DFT results

At the GGA-PBEsol level, C substituting for N (next to 1 Hf and 5 Zr) in HfZr3N4 (space group C2/m) (25% C) shows a density of states N(E) averaged over approximately EF ± 0.4 eV of 0.281 states/eV per atom.
According to r²SCAN, a neutral Pt vacancy (VPt) (site 2 of 3) in orthorhombic Ca₂MgPt₄Ge₃ (space group C222) (30-atom supercell) has a density of states N(E) averaged over approximately EF ± 0.4 eV of 0.438 states/eV per atom.
At the SOGGA11 level, substitutional Sr on the Ti site (SrTi) (12-fold site) in tetragonal Ti₅Se₄ (space group I4/m) (1 out of 15) (remark: doubtful: it includes the strain energy of another functional's geometry) shows a substitution energy E_sub of 3.98 eV.
According to HSE, substitutional Cl on the N site (ClN) (next to 3 Mo and 3 Ru) in trigonal Mo₂CrRuN₄ (space group P3̄m1) (1 out of 16) has a substitution energy E_sub of -2.20 eV.
According to GGA-PBEsol, tetragonal PbSn₄S₅ (space group I4) (remark: without LO-TO splitting) has an ω_max(Γ) of 205 cm^-1.
At the HSE level, tetragonal V₄Al₃ (100) (space group I4/mmm) (6.2 Å thick film) (remark: doubtful: it includes the strain energy of another functional's geometry) shows an E_surf of 2.45 J/m².
At the r²SCAN level, monoclinic Y₃Zn₂Ga (space group C2/m) shows a ΘD (elastic) of 308.9 K.
According to MACE-MPA-0 (machine-learned potential), rhombohedral InGeBr₃ (space group R3̄) (remark: doubtful: it relaxed to a cell whose proportions differ from the given one's by over 8%; without LO-TO splitting) has an ω_max(Γ) of 205 cm^-1.
According to GGA-PBEsol, the (110) surface of Pb3Sn3SeTe5 (space group P2/m) (3.9 Å film) has an E_surf of 0.52 J/m².
At the PBEsol+DMFT level, a neutral Fe vacancy (VFe) (site 1 of 3) in orthorhombic Fe₅NiB₆ (space group Amm2) (36-atom supercell) shows a maximum PM-phase persistent d-shell moment of 0.748 μ_B and an instantaneous d-shell moment (maximum over sites) of 1.836 μ_B.
At the GGA-PBEsol level, a neutral S vacancy (VS) in shandite-type Co₃Sn₂S₂ (28-atom supercell) shows a density of states N(E) averaged over approximately EF ± 0.4 eV of 0.611 states/eV per atom, a spin polarisation near the Fermi level of 5.20 %, a total spin moment per cell of 3.683 μ_B and a highest spin magnetic moment among all atomic sites of 0.659 μ_B.
According to PBEsol+DMFT, a slab model of the (101̄0) surface of Rh₂In₂Sn (thickness ≈ 8 Å, indices referred to the ordered cell, Al substituted for the outermost In) has a calculated bandgap of 0.00 eV.
According to LDA, Sn substituting for Zr in ZrO2 (space group Pca21) (1 in 8) has a calculated maximum bandgap in the neighbourhood of the Fermi energy of 3.692 eV and a calculated energy gap between occupied and unoccupied states of 3.692 eV. Measurements on undoped ZrO2 (phase not stated) find a band gap of 5.7 eV (approximate).
At the HSE level, substitutional Te on the S site (TeS) (site 1 of 3) in enargite-type copper(I) tetrathiophosphate (1 out of 16) shows a calculated maximum bandgap in the neighbourhood of the Fermi energy of 1.846 eV and a calculated energy gap between occupied and unoccupied states of 1.846 eV.
According to GGA-PBEsol, substitutional Ca on the La site (CaLa) in tetragonal LaRu₄B₄ (space group P4₂/n) (1 out of 4) has a substitution energy E_sub of 1.11 eV.
At the optPBE-vdW level, La6Sc3Pd2Ir10Sb9 (space group C2) (middle pair) (remark: doubtful: it includes the strain energy of another functional's geometry) shows a defect–defect interaction energy (negative if attractive) of 0.068 eV.